Simulation summary

## ZnPb2Sn3Te5Se in Cm
PET-MAD-S 1.6 (machine-learned potential) results
Hill-averaged shear modulus GH: 14.67 GPa
VRH-averaged elastic modulus E: 37.32 GPa
isotropic Poisson ratio (VRH): 0.272
longitudinal wave velocity of the polycrystalline aggregate: 2.692 km s⁻¹
polycrystalline transverse sound velocity: 1.506 km s⁻¹
elastic Debye temperature θD: 155.2 K

## HfTiAsSb in P3m1, P3m1-ordered, unlike-pair fraction 12%
r²SCAN-L results
mean density of states in a window of roughly ±0.4 eV centred on EF: 0.604 states/eV per atom

## Cd6Au in R-3, on the lattice of Cd6Cu
SevenNet-l3i5 (machine-learned potential) results
bulk modulus K: 67 GPa

## ZrCu3S4 in P-43m
PET-OMat-S (machine-learned potential) results
bulk modulus K: 36 GPa

## V2RhPt in P4/mmm
HSE06 results
remark: without LO-TO splitting
highest phonon wavenumber at q = 0 (without LO–TO splitting): 312 cm-1

## NbWPt6 in P4/mmm
MVS results
mean density of states in a window of roughly ±0.2 eV centred on EF: 1.428 states/eV per atom

## MnTe2 in Pnnm
r2SCAN results
mean density of states in a window of roughly ±0.2 eV centred on EF: 0.376 states/eV per atom
maximum spin magnetic moment on a single atom: 2.692 μ_B
experimental value: MnTe2 (pyrite, Pa-3): ordered moment 5 μB (for Mn)

## LaGa2 in P6/mmm, +2% axial strain along [1-100] at fixed cross-section
HSE06 results
remark: without LO-TO splitting
highest phonon wavenumber at q = 0 (without LO–TO splitting): 243 cm-1

## MnCo2In in Fm-3m
PBEsol results
average volume per atom: 12.7 A^3/atom

## Fe5Sn in P-3m1
PBEsol+DMFT results
maximum PM-phase persistent d-shell moment: 2.279 μ_B
max. d-shell μ_inst: 2.577 μ_B

## Mg2Fe3In in R-3m
MS-PBEl results
average volume per atom: 16.4 A^3/atom

## W3C2 in Cmcm
SevenNet-0 (machine-learned potential) results
minimum optical phonon frequency ω_min at the Γ point (imaginary modes negative): 31.25 cm-1